DFT results

At the PBEsol level, BaGeO$_3$ (Amm2) shows a formation energy of -2.19 eV per atom.